Simulation summary

According to RPBE, Pd2PtNi3Ge2Si (space group #6) has a formation energy of -0.44 eV/atom.

At the rSCAN level, zinc-blende GaP (space group F-43m) (remark: doubtful: it includes the strain energy of another functional's geometry) shows a formation energy of -0.52 eV/atom. Measurements on it find a formation enthalpy of -0.538 eV/atom (sphalerite, 298 K, from cell with red phosphorus, emf).

According to DFT (LDA), Ta3Ge4Si2 (space group #21) (remark: doubtful: it includes the strain energy of another functional's geometry) has a formation energy of -0.38 eV/atom.

According to DFT (LDA), a freestanding sheet of TaWSe4 (space group #12) (1 layer) (remark: doubtful: it includes the strain energy of another functional's geometry) has a formation energy of -0.58 eV/atom.

At the SevenNet-l3i5+D3(BJ) (machine-learned potential) level, GaAlO3 (space group #148) shows a formation energy of -2.50 eV/atom.

According to RPBE, WMoSi4 (space group C2/m) (remark: doubtful: it includes the strain energy of another functional's geometry) has a formation energy of -0.37 eV/atom.

At the WC level, ordered Ta1.5Nb0.5O5 (space group #38) shows a formation energy of -2.82 eV/atom.

At the PBE+D3(BJ) level, a sheet of MgSn2O3 (space group Cmc21) (1 layer) shows a formation energy of -1.64 eV/atom.

According to DFT (r2SCAN), HfAl4NbC6 (space group C2/m) (remark: doubtful: it includes the strain energy of another functional's geometry) has a formation energy of 0.02 eV/atom.

At the DFT-PBE level, ordered W0.75Mo0.25Te2 (space group #6) (remark: doubtful: it includes the strain energy of another functional's geometry) shows a formation energy of -0.09 eV/atom.

At the DFT-PBEsol level, In2Ga3AlSb2As4 (space group #8) shows a formation energy of -0.20 eV/atom.

At the PET-OMat-S (machine-learned potential) level, TiSiC2 (space group P3m1) shows a formation energy of -0.15 eV/atom.

According to SevenNet-0+D3(BJ) (machine-learned potential), Li4Si3GeO10 (space group P1) has a formation energy of -2.52 eV/atom.

At the DFT-PBE level, TiBiAl2O6 (space group R3) shows a formation energy of -2.35 eV/atom.

At the PBE+D3(BJ) level, Sn3S4Se2 (space group #8) shows a formation energy of -0.47 eV/atom.

At the PET-OMAD-S (machine-learned potential) level, Hg2Zn8SeS5Te4 (space group R3m) shows a formation energy of -0.49 eV/atom.

At the PBE+D3(BJ) level, HfSn2S6 (space group R-3) shows a formation energy of -0.85 eV/atom.

At the DFT-PBEsol level, SnCa2ZnHf4O12 (space group #71) shows a formation energy of -3.04 eV/atom.

According to PET-MAD-S 1.6 (machine-learned potential), beta-mercury sulfide (space group #216) has a formation energy of -0.23 eV/atom. In experiments on it, the formation enthalpy is -53.6 kJ/mol (metacinnabar, 298 K).

According to r2SCAN+rVV10, Bi3SbS2Te2Se2 (space group #8) has a formation energy of -0.36 eV/atom.

At the r2SCAN+D3(BJ) level, ordered MoS1.5Te0.5 (space group #8) shows a formation energy of -0.85 eV/atom.

At the SevenNet-0 (machine-learned potential) level, calcium plumbate (space group #55) shows a formation energy of -2.19 eV/atom.

At the PET-OMat-S (machine-learned potential) level, Y2ScInN4 (space group #12) shows a formation energy of -1.29 eV/atom.

According to DFT-PBEsol, Al2In2Sb3As (space group #35) has a formation energy of -0.12 eV/atom.

According to DFT (LDA), Ti12BCSi4 (space group #189) (remark: doubtful: it includes the strain energy of another functional's geometry) has a formation energy of -0.72 eV/atom.

According to MACE-MPA-0+D3(BJ) (machine-learned potential), Zn2ZrTiO6 (space group #12) has a formation energy of -2.58 eV/atom.

According to SCAN, TaNbMoWAs8 (space group #8) (remark: doubtful: it includes the strain energy of another functional's geometry) has a formation energy of -0.35 eV/atom.

At the DFT-PBEsol level, Na2GeTeO6 (space group R3) shows a formation energy of -1.64 eV/atom.

At the WC level, dicalcium nitride (space group #166) (remark: doubtful: it includes the strain energy of another functional's geometry) shows a formation energy of -1.05 eV/atom.

According to r2SCAN+rVV10, tetragonal lead(II) oxide (remark: doubtful: it includes the strain energy of another functional's geometry) has a formation energy of -1.36 eV/atom. Experimentally, it has a formation enthalpy of -217.3 kJ/mol (litharge, 298 K).

According to DFT (r2SCAN), TiSiN2O (space group #9) (remark: doubtful: it includes the strain energy of another functional's geometry) has a formation energy of -1.89 eV/atom.

According to PET-MAD-S 1.6 (machine-learned potential), NaBi (space group #123) has a formation energy of -0.39 eV/atom. Measurements on NaBi (P4/mmm) find a formation enthalpy of -15.6 kcal/mol (298 K).